Relaxed structures from a DFT study of these cases:
- a Si vacancy with added 4 H near the interface of pseudomorphic Si0.75Ge0.25 on Si(001)
- a Si vacancy near the interface of pseudomorphic Si0.75Ge0.25 on Si(001)

They can include metastable forms and reference structures, such as a clean host or a free molecule. Learned potentials proposed many of the starting structures, and made any amorphous part.

A periodic cell (Ge30H4Si209), relaxed in r2SCAN:
243
Lattice="12.174 0 0 0 12.174 0 0 0 32.9198" pbc="T T T"
Si 7.908 0.6 0.687
Si 11.557 1.855 0.689
Si 3.031 3.032 0.708
Si 6.673 4.286 0.689
Ge 10.338 5.478 0.71
Si 1.823 6.683 0.706
Si 5.463 7.923 0.704
Ge 9.115 9.135 0.711
Ge 0.623 10.309 0.687
Si 4.264 11.563 0.711
Ge 0.002 0.025 2.081
Si 3.651 1.212 2.073
Ge 7.297 2.442 2.082
Si 10.961 3.636 2.098
Si 2.396 4.847 2.059
Si 6.093 6.105 2.054
Si 9.74 7.308 2.115
Si 1.219 8.478 2.101
Si 4.844 9.734 2.082
Si 8.463 10.977 2.083
Ge 4.235 5.493 3.437
Si 7.898 6.708 3.432
Si 1.855 0.604 3.456
Si 5.454 1.796 3.458
Si 9.154 3.034 3.464
Si 0.593 4.271 3.458
Si 11.571 7.891 3.468
Si 3.025 9.129 3.46
Si 6.657 10.35 3.452
Ge 10.297 11.565 3.488
Ge 8.516 4.876 4.846
Si 3.591 7.313 4.838
Si 7.276 8.514 4.782
Si 10.959 9.704 4.819
Si 2.444 10.966 4.814
Si 6.069 12.169 4.829
Si 9.713 1.249 4.872
Ge 1.204 2.424 4.858
Ge 4.848 3.621 4.876
Si 12.165 6.075 4.851
Si 7.876 0.648 6.19
Si 10.367 5.459 6.24
Si 1.803 6.678 6.228
Ge 5.458 7.884 6.194
Ge 9.118 9.076 6.186
Ge 0.602 10.354 6.217
Si 4.235 11.607 6.187
Si 11.533 1.804 6.252
Si 3.008 3.046 6.288
Si 6.688 4.25 6.252
Si 12.148 0.003 7.641
Si 3.627 1.208 7.611
Si 7.28 2.429 7.599
Si 10.962 3.631 7.603
Si 2.398 4.874 7.634
Si 6.053 6.052 7.609
Si 9.697 7.244 7.602
Si 1.184 8.491 7.588
Ge 4.849 9.781 7.588
Ge 8.534 10.992 7.571
Si 9.139 2.988 8.935
Si 6.699 10.396 8.934
Si 1.803 0.61 8.985
Si 5.447 1.844 8.962
Si 0.576 4.262 9.012
Si 4.24 5.447 8.983
Si 7.876 6.645 8.951
Ge 11.519 7.904 8.999
Ge 2.981 9.135 9.008
Si 10.351 11.539 9.025
Si 9.711 1.185 10.35
Si 1.215 2.433 10.349
Si 8.504 4.796 10.259
Ge 7.311 8.564 10.283
Ge 6.096 0.026 10.363
Si 4.827 3.632 10.358
Si 12.135 6.074 10.399
Ge 3.628 7.255 10.419
Si 10.916 9.724 10.437
Si 2.353 10.978 10.386
Si 6.75 4.102 11.615
Ge 11.552 1.776 11.741
Si 3.002 3.043 11.743
Ge 10.232 5.492 11.745
Si 5.479 8.048 11.674
Si 7.942 0.582 11.778
Si 1.75 6.68 11.792
Si 9.076 9.112 11.794
Si 0.578 10.325 11.782
Ge 4.196 11.618 11.762
H 6.542 5.295 12.457
H 6.082 6.998 12.514
Si 7.297 2.39 13.114
Si 2.186 4.784 13.082
Si 3.579 1.264 13.158
Ge 10.816 3.61 13.157
Si 9.427 7.241 13.188
Si 1.148 8.495 13.154
Ge 4.84 9.762 13.179
Si 8.503 10.938 13.158
Si 12.155 12.124 13.168
H 4.834 5.697 13.33
H 3.145 5.078 14.173
Si 1.806 0.567 14.518
Ge 5.454 1.853 14.524
Si 0.467 4.199 14.502
Ge 11.396 7.891 14.502
Si 2.995 9.084 14.544
Si 10.326 11.545 14.524
Si 9.009 3.056 14.562
Si 6.706 10.359 14.572
Si 5.246 5.83 14.736
Si 7.619 6.625 14.745
Si 6.084 0.002 15.93
Ge 9.718 1.222 15.919
Ge 1.234 2.432 15.904
Si 5.02 3.766 15.912
Ge 0.021 6.065 15.91
Si 3.811 7.339 15.905
Si 10.935 9.762 15.925
Si 2.438 10.936 15.897
Si 8.535 4.869 15.999
Si 7.316 8.578 16.002
Si 3.126 3.136 17.223
Si 1.939 6.686 17.228
Si 7.887 0.6 17.323
Si 11.573 1.829 17.317
Si 10.371 5.465 17.328
Si 9.154 9.16 17.325
Si 0.614 10.35 17.262
Si 4.254 11.575 17.274
Si 6.764 4.237 17.394
Si 5.504 8.014 17.378
Si 3.679 1.27 18.595
Si 2.467 4.887 18.644
Si 1.263 8.513 18.597
Si 0.011 12.169 18.649
Si 7.334 2.41 18.723
Si 10.973 3.645 18.682
Si 6.109 6.117 18.672
Si 9.757 7.31 18.66
Si 4.87 9.809 18.715
Si 8.528 10.97 18.686
Si 1.852 0.64 19.976
Si 5.476 1.827 20.028
Si 0.638 4.27 20.009
Si 4.279 5.498 20.02
Si 7.933 6.713 20.032
Si 11.608 7.913 19.985
Si 3.037 9.15 20.021
Si 10.366 11.576 20.026
Si 9.162 3.037 20.055
Si 6.71 10.377 20.055
Si 6.094 0.02 21.405
Si 9.768 1.216 21.405
Si 1.239 2.443 21.367
Si 4.88 3.665 21.378
Si 8.537 4.878 21.386
Si 0.022 6.096 21.366
Si 3.66 7.322 21.377
Si 7.316 8.534 21.391
Si 10.982 9.737 21.361
Si 2.441 10.987 21.363
Si 11.594 1.836 22.744
Si 3.055 3.053 22.736
Si 6.707 4.268 22.739
Si 10.368 5.49 22.733
Si 1.838 6.707 22.736
Si 5.486 7.922 22.74
Si 9.154 9.138 22.733
Si 0.62 10.369 22.728
Si 4.263 11.571 22.742
Si 7.928 0.622 22.752
Si 0.011 0.009 24.103
Si 3.658 1.226 24.098
Si 7.316 2.446 24.104
Si 10.972 3.664 24.096
Si 2.442 4.878 24.095
Si 6.093 6.093 24.096
Si 9.753 7.311 24.095
Si 1.227 8.538 24.089
Si 4.874 9.746 24.099
Si 8.536 10.961 24.098
Si 1.835 0.617 25.461
Si 5.486 1.831 25.455
Si 9.143 3.054 25.457
Si 0.618 4.272 25.459
Si 4.267 5.483 25.454
Si 7.923 6.701 25.452
Si 11.576 7.925 25.453
Si 3.048 9.138 25.456
Si 6.704 10.351 25.453
Si 10.356 11.576 25.46
Si 6.091 0.003 26.813
Si 9.744 1.227 26.819
Si 1.221 2.444 26.818
Si 4.873 3.655 26.813
Si 8.526 4.875 26.815
Si 0.005 6.098 26.816
Si 3.654 7.309 26.811
Si 7.311 8.525 26.811
Si 10.962 9.747 26.816
Si 2.441 10.964 26.816
Si 7.913 0.614 28.174
Si 11.57 1.835 28.178
Si 3.049 3.049 28.175
Si 6.696 4.262 28.173
Si 10.35 5.483 28.173
Si 1.831 6.703 28.173
Si 5.482 7.913 28.166
Si 9.133 9.137 28.173
Si 0.614 10.355 28.173
Si 4.265 11.569 28.175
Si 0.004 0.005 29.532
Si 3.653 1.223 29.535
Si 7.298 2.435 29.535
Si 10.955 3.659 29.54
Si 2.436 4.876 29.531
Si 6.079 6.086 29.529
Si 9.733 7.306 29.529
Si 1.221 8.529 29.532
Si 4.873 9.736 29.525
Si 8.521 10.962 29.534
Si 1.827 0.612 30.894
Si 5.473 1.829 30.903
Si 9.122 3.043 30.893
Si 0.614 4.267 30.892
Si 4.255 5.481 30.898
Si 7.901 6.698 30.885
Si 11.563 7.912 30.878
Si 3.053 9.127 30.89
Si 6.691 10.35 30.889
Si 10.349 11.576 30.887
Si 8.489 4.867 32.239
Si 0.014 6.1 32.244
Si 7.271 8.515 32.243
Si 10.948 9.737 32.221
Si 2.468 10.961 32.239
Si 9.736 1.22 32.259
Si 1.215 2.438 32.253
Si 4.851 3.654 32.263
Si 3.645 7.303 32.265
Si 6.082 12.17 32.257

A periodic cell (Ge30H4Si209), relaxed in r2SCAN:
243
Lattice="12.174 0 0 0 12.174 0 0 0 32.9198" pbc="T T T"
Si 7.916 0.601 0.685
Si 11.566 1.855 0.69
Si 3.04 3.033 0.708
Si 6.682 4.288 0.689
Ge 10.346 5.478 0.711
Si 1.832 6.684 0.705
Si 5.472 7.926 0.705
Ge 9.124 9.136 0.711
Ge 0.631 10.31 0.688
Si 4.273 11.565 0.712
Ge 0.016 0.027 2.081
Si 3.664 1.216 2.074
Ge 7.313 2.445 2.08
Si 10.973 3.637 2.098
Si 2.411 4.852 2.058
Si 6.108 6.109 2.054
Si 9.752 7.31 2.116
Si 1.231 8.479 2.101
Si 4.859 9.738 2.084
Si 8.474 10.98 2.081
Ge 4.252 5.497 3.436
Si 7.914 6.712 3.434
Si 1.869 0.608 3.457
Si 5.472 1.799 3.455
Si 9.168 3.036 3.467
Si 0.606 4.276 3.453
Si 11.583 7.896 3.469
Si 3.04 9.131 3.457
Si 6.674 10.353 3.455
Ge 10.308 11.571 3.486
Si 6.09 0.003 4.83
Ge 8.537 4.88 4.848
Si 0.008 6.079 4.848
Si 3.613 7.318 4.836
Si 7.298 8.519 4.786
Si 10.971 9.713 4.817
Si 2.463 10.968 4.811
Si 9.729 1.251 4.877
Ge 1.22 2.433 4.854
Ge 4.873 3.626 4.871
Si 7.896 0.65 6.2
Si 10.387 5.466 6.243
Si 1.823 6.683 6.218
Ge 5.481 7.886 6.198
Ge 9.138 9.083 6.195
Ge 0.614 10.371 6.208
Si 4.259 11.604 6.181
Si 11.549 1.822 6.252
Si 3.033 3.048 6.275
Si 6.711 4.253 6.254
Si 0.003 0.028 7.635
Si 3.65 1.208 7.595
Si 7.308 2.438 7.608
Si 10.98 3.645 7.614
Si 2.432 4.878 7.617
Si 6.083 6.054 7.614
Si 9.725 7.25 7.611
Si 1.197 8.504 7.564
Ge 4.882 9.786 7.591
Ge 8.552 10.994 7.587
Si 5.468 1.83 8.945
Si 1.835 0.631 8.983
Si 9.155 3.016 8.961
Si 0.618 4.268 8.997
Si 4.267 5.447 8.977
Si 7.906 6.649 8.963
Ge 11.556 7.914 8.998
Ge 2.988 9.153 8.974
Si 6.727 10.379 8.964
Si 10.38 11.573 9.015
Si 4.848 3.61 10.334
Si 8.524 4.824 10.305
Ge 7.34 8.54 10.326
Ge 6.119 0.026 10.37
Si 9.736 1.208 10.361
Si 1.253 2.454 10.357
Si 0.026 6.076 10.384
Ge 3.633 7.281 10.373
Si 10.957 9.76 10.407
Si 2.38 10.989 10.369
Si 6.739 4.099 11.618
Ge 11.59 1.794 11.743
Ge 10.321 5.498 11.735
Si 5.459 8.036 11.667
Si 7.961 0.601 11.785
Si 3.042 3.064 11.758
Si 1.809 6.683 11.792
Si 9.143 9.152 11.775
Si 0.611 10.347 11.766
Ge 4.215 11.607 11.762
H 6.367 5.249 12.454
H 5.879 6.902 12.494
Si 3.601 1.258 13.149
Si 7.326 2.412 13.128
Si 9.736 7.341 13.14
Si 1.255 8.536 13.126
Ge 10.936 3.646 13.176
Si 2.397 4.857 13.15
Ge 4.877 9.756 13.186
Si 8.541 10.955 13.154
Si 0.011 12.136 13.163
H 5.241 5.812 13.806
H 6.895 6.347 13.862
Si 1.825 0.577 14.522
Ge 5.467 1.832 14.528
Si 9.081 3.071 14.541
Si 0.612 4.248 14.526
Ge 11.58 7.956 14.513
Si 10.357 11.556 14.522
Si 3.029 9.112 14.554
Si 6.741 10.363 14.555
Si 4.101 5.432 14.651
Si 8.058 6.757 14.659
Ge 9.717 1.222 15.914
Ge 1.225 2.418 15.925
Ge 0.018 6.074 15.936
Si 10.951 9.775 15.931
Si 2.434 10.946 15.906
Si 6.086 12.157 15.926
Si 4.856 3.652 15.963
Si 8.545 4.872 15.956
Si 3.626 7.316 15.953
Si 7.333 8.563 15.954
Si 7.88 0.601 17.31
Si 11.555 1.828 17.322
Si 3.064 3.032 17.331
Si 6.695 4.28 17.292
Si 10.349 5.458 17.33
Si 1.841 6.714 17.341
Si 5.486 7.919 17.279
Si 9.145 9.159 17.315
Si 0.61 10.361 17.284
Si 4.254 11.555 17.277
Si 4.868 9.737 18.648
Si 0 0 18.663
Si 3.656 1.198 18.666
Si 7.298 2.445 18.653
Si 10.964 3.647 18.686
Si 2.443 4.868 18.674
Si 6.088 6.099 18.655
Si 9.742 7.311 18.658
Si 1.207 8.541 18.669
Si 8.521 10.969 18.678
Si 1.826 0.605 20.024
Si 5.48 1.826 20.02
Si 9.124 3.043 20.024
Si 0.618 4.262 20.033
Si 4.269 5.483 20.024
Si 7.914 6.705 20.017
Si 11.561 7.92 20.025
Si 3.044 9.137 20.018
Si 6.69 10.347 20.019
Si 10.35 11.573 20.029
Si 6.089 0.001 21.38
Si 9.74 1.222 21.387
Si 1.224 2.433 21.385
Si 4.873 3.653 21.38
Si 8.52 4.875 21.377
Si 0.002 6.093 21.382
Si 3.652 7.31 21.379
Si 7.301 8.525 21.381
Si 10.951 9.743 21.386
Si 2.436 10.957 21.385
Si 7.914 0.607 22.742
Si 11.568 1.831 22.742
Si 3.048 3.046 22.741
Si 6.698 4.262 22.739
Si 10.348 5.481 22.737
Si 1.828 6.701 22.74
Si 5.477 7.915 22.739
Si 9.126 9.133 22.743
Si 0.607 10.349 22.741
Si 4.262 11.57 22.74
Si 0 0.003 24.1
Si 3.655 1.221 24.1
Si 7.306 2.435 24.098
Si 10.958 3.657 24.099
Si 2.436 4.873 24.098
Si 6.087 6.088 24.097
Si 9.739 7.305 24.098
Si 1.217 8.524 24.101
Si 4.87 9.743 24.098
Si 8.521 10.958 24.104
Si 1.827 0.614 25.457
Si 5.481 1.827 25.457
Si 9.132 3.043 25.457
Si 0.61 4.266 25.457
Si 4.262 5.48 25.456
Si 7.914 6.695 25.456
Si 11.564 7.914 25.458
Si 3.044 9.135 25.456
Si 6.695 10.349 25.459
Si 10.349 11.568 25.46
Si 6.086 0.001 26.817
Si 9.741 1.22 26.82
Si 1.219 2.44 26.817
Si 4.871 3.653 26.814
Si 8.52 4.868 26.816
Si 0 6.09 26.819
Si 3.653 7.308 26.812
Si 7.307 8.521 26.815
Si 10.958 9.741 26.817
Si 2.437 10.962 26.815
Si 7.911 0.61 28.175
Si 11.568 1.831 28.178
Si 3.047 3.047 28.174
Si 6.694 4.259 28.175
Si 10.346 5.476 28.174
Si 1.829 6.701 28.173
Si 5.48 7.911 28.169
Si 9.131 9.133 28.175
Si 0.612 10.351 28.173
Si 4.26 11.569 28.177
Si 0.006 0.003 29.532
Si 3.653 1.223 29.537
Si 7.3 2.433 29.537
Si 10.957 3.655 29.541
Si 2.438 4.875 29.531
Si 6.081 6.085 29.531
Si 9.735 7.302 29.529
Si 1.223 8.527 29.532
Si 4.874 9.737 29.526
Si 8.523 10.96 29.535
Si 1.83 0.611 30.896
Si 5.476 1.829 30.903
Si 9.126 3.041 30.895
Si 0.617 4.266 30.892
Si 4.258 5.481 30.899
Si 7.904 6.697 30.885
Si 11.566 7.91 30.879
Si 3.056 9.127 30.89
Si 6.694 10.35 30.89
Si 10.353 11.574 30.888
Si 8.497 4.868 32.239
Si 0.021 6.099 32.244
Si 7.278 8.516 32.243
Si 10.955 9.736 32.221
Si 2.475 10.961 32.24
Si 9.744 1.22 32.259
Si 1.222 2.439 32.254
Si 4.859 3.655 32.264
Si 3.652 7.305 32.266
Si 6.088 12.172 32.257

A periodic cell (Ge30H4Si209, charge +1, net moment 1 μB), relaxed in r2SCAN:
243
Lattice="12.174 0 0 0 12.174 0 0 0 32.9198" pbc="T T T"
Si 7.907 0.599 0.682
Si 11.557 1.853 0.686
Si 3.032 3.032 0.705
Si 6.674 4.286 0.686
Ge 10.338 5.476 0.707
Si 1.823 6.682 0.701
Si 5.463 7.923 0.701
Ge 9.115 9.133 0.708
Ge 0.623 10.308 0.684
Si 4.264 11.563 0.708
Ge 0.004 0.026 2.078
Si 3.652 1.215 2.071
Ge 7.301 2.445 2.077
Si 10.962 3.637 2.095
Si 2.4 4.852 2.056
Si 6.097 6.109 2.052
Si 9.742 7.31 2.112
Si 1.22 8.478 2.097
Si 4.848 9.737 2.08
Si 8.462 10.979 2.078
Ge 4.244 5.493 3.433
Si 7.906 6.709 3.432
Si 1.859 0.605 3.453
Si 5.463 1.796 3.451
Si 9.159 3.033 3.463
Si 0.598 4.273 3.45
Si 11.575 7.892 3.465
Si 3.032 9.128 3.453
Si 6.664 10.35 3.45
Ge 10.299 11.567 3.481
Si 6.079 0.001 4.827
Ge 8.526 4.879 4.846
Si 12.171 6.078 4.846
Si 3.602 7.318 4.834
Si 7.287 8.518 4.784
Si 10.96 9.711 4.813
Si 2.451 10.966 4.807
Si 9.718 1.249 4.873
Ge 1.208 2.431 4.851
Ge 4.862 3.625 4.869
Si 7.887 0.647 6.196
Si 11.539 1.817 6.248
Si 10.379 5.462 6.24
Si 1.816 6.679 6.216
Ge 5.474 7.881 6.194
Ge 9.131 9.079 6.191
Ge 0.606 10.366 6.205
Si 4.249 11.6 6.178
Si 3.024 3.043 6.271
Si 6.703 4.248 6.251
Si 12.166 0.025 7.631
Si 3.638 1.205 7.592
Si 7.298 2.435 7.606
Si 10.969 3.642 7.612
Si 2.421 4.875 7.615
Si 6.072 6.052 7.612
Si 9.714 7.248 7.609
Si 1.187 8.502 7.563
Ge 4.87 9.784 7.588
Ge 8.541 10.993 7.584
Si 5.459 1.824 8.941
Si 1.826 0.625 8.98
Si 9.146 3.011 8.959
Si 0.609 4.262 8.994
Si 4.258 5.44 8.975
Si 7.898 6.643 8.96
Ge 11.548 7.908 8.996
Ge 2.982 9.147 8.973
Si 6.72 10.373 8.96
Si 10.373 11.568 9.013
Si 4.838 3.605 10.332
Si 8.514 4.821 10.305
Ge 7.33 8.537 10.324
Ge 6.108 0.021 10.367
Si 9.725 1.204 10.36
Si 1.242 2.45 10.355
Si 0.017 6.072 10.383
Ge 3.624 7.277 10.372
Si 10.947 9.756 10.405
Si 2.37 10.986 10.368
Si 6.729 4.094 11.617
Ge 11.582 1.788 11.741
Ge 10.313 5.492 11.733
Si 5.453 8.03 11.665
Si 7.953 0.593 11.783
Si 3.033 3.058 11.754
Si 1.801 6.677 11.79
Si 9.136 9.146 11.774
Si 0.604 10.341 11.765
Ge 4.209 11.6 11.761
H 6.354 5.242 12.454
H 5.876 6.897 12.49
Si 3.591 1.254 13.148
Si 7.315 2.406 13.125
Si 2.388 4.853 13.149
Si 9.726 7.337 13.14
Si 1.245 8.532 13.126
Ge 10.924 3.642 13.175
Ge 4.868 9.751 13.186
Si 8.531 10.95 13.153
Si 0.001 12.132 13.163
H 5.232 5.807 13.8
H 6.883 6.345 13.863
Si 1.818 0.571 14.521
Ge 5.459 1.825 14.526
Si 9.072 3.064 14.539
Si 0.605 4.241 14.523
Ge 11.572 7.949 14.512
Si 10.35 11.55 14.522
Si 4.095 5.427 14.648
Si 3.022 9.106 14.553
Si 6.734 10.356 14.555
Si 8.048 6.752 14.659
Ge 9.707 1.218 15.913
Ge 1.215 2.413 15.924
Ge 0.009 6.069 15.936
Si 10.943 9.77 15.931
Si 2.426 10.941 15.905
Si 6.076 12.152 15.925
Si 4.846 3.648 15.961
Si 8.536 4.868 15.954
Si 3.618 7.311 15.952
Si 7.326 8.559 15.955
Si 7.873 0.595 17.31
Si 11.548 1.822 17.321
Si 3.057 3.026 17.329
Si 6.688 4.274 17.29
Si 10.341 5.452 17.328
Si 1.834 6.708 17.339
Si 5.479 7.913 17.278
Si 9.139 9.155 17.315
Si 0.604 10.355 17.283
Si 4.247 11.549 17.277
Si 4.859 9.733 18.647
Si 3.647 1.194 18.665
Si 7.288 2.441 18.652
Si 10.954 3.643 18.685
Si 2.434 4.864 18.672
Si 6.079 6.095 18.654
Si 9.733 7.306 18.657
Si 1.199 8.537 18.668
Si 8.513 10.965 18.678
Si 12.165 12.169 18.662
Si 1.819 0.6 20.023
Si 5.473 1.821 20.019
Si 9.117 3.038 20.023
Si 0.611 4.256 20.032
Si 4.262 5.478 20.023
Si 7.906 6.7 20.015
Si 11.554 7.915 20.024
Si 3.037 9.132 20.017
Si 6.683 10.343 20.018
Si 10.343 11.569 20.029
Si 9.731 1.219 21.386
Si 1.215 2.43 21.384
Si 4.864 3.65 21.378
Si 8.511 4.871 21.375
Si 12.167 6.089 21.38
Si 3.643 7.306 21.377
Si 7.293 8.521 21.379
Si 10.943 9.739 21.384
Si 2.427 10.954 21.383
Si 6.081 12.172 21.379
Si 7.907 0.604 22.74
Si 11.561 1.827 22.741
Si 3.041 3.043 22.74
Si 6.691 4.259 22.737
Si 10.341 5.477 22.735
Si 1.82 6.697 22.738
Si 5.47 7.912 22.738
Si 9.119 9.13 22.741
Si 0.601 10.345 22.74
Si 4.255 11.566 22.738
Si 12.165 0 24.098
Si 3.645 1.218 24.098
Si 7.297 2.433 24.096
Si 10.949 3.654 24.097
Si 2.426 4.87 24.096
Si 6.078 6.086 24.095
Si 9.73 7.303 24.096
Si 1.208 8.522 24.099
Si 4.861 9.74 24.096
Si 8.512 10.956 24.102
Si 1.819 0.611 25.455
Si 5.473 1.825 25.455
Si 9.125 3.041 25.455
Si 0.603 4.263 25.456
Si 4.254 5.477 25.453
Si 7.907 6.692 25.454
Si 11.557 7.912 25.456
Si 3.037 9.132 25.453
Si 6.687 10.346 25.457
Si 10.341 11.565 25.458
Si 6.077 0 26.815
Si 9.731 1.218 26.817
Si 1.209 2.438 26.814
Si 4.861 3.652 26.811
Si 8.511 4.866 26.814
Si 12.164 6.088 26.816
Si 3.643 7.306 26.809
Si 7.297 8.52 26.812
Si 10.949 9.739 26.815
Si 2.427 10.96 26.812
Si 7.903 0.608 28.173
Si 11.56 1.829 28.175
Si 3.039 3.045 28.171
Si 6.686 4.257 28.173
Si 10.338 5.474 28.172
Si 1.821 6.699 28.17
Si 5.472 7.91 28.166
Si 9.123 9.131 28.173
Si 0.604 10.349 28.17
Si 4.252 11.567 28.174
Si 12.17 0.003 29.529
Si 3.643 1.222 29.534
Si 7.29 2.432 29.534
Si 10.947 3.654 29.538
Si 2.428 4.874 29.528
Si 6.071 6.084 29.528
Si 9.725 7.302 29.526
Si 1.213 8.526 29.529
Si 4.864 9.736 29.523
Si 8.512 10.959 29.532
Si 1.822 0.609 30.892
Si 5.467 1.827 30.9
Si 9.118 3.039 30.891
Si 0.609 4.264 30.889
Si 4.25 5.479 30.896
Si 7.896 6.696 30.882
Si 11.558 7.908 30.876
Si 3.048 9.125 30.887
Si 6.685 10.349 30.887
Si 10.345 11.573 30.884
Si 8.486 4.868 32.236
Si 0.01 6.098 32.24
Si 7.267 8.516 32.239
Si 10.944 9.736 32.218
Si 2.464 10.961 32.237
Si 9.733 1.219 32.256
Si 1.212 2.439 32.251
Si 4.849 3.655 32.261
Si 3.642 7.304 32.262
Si 6.077 12.172 32.254
